Computed values

According to PBEsol, ordered Sn0.5Si0.5C [P-4m2] (+1% isotropic strain within the (100) plane) has a lowest optical phonon at the zone centre (negative if imaginary) of 228.6 cm⁻¹, a mean electronic relative permittivity of 8.605 and a long-wavelength refractive index (mean over directions) of 2.933.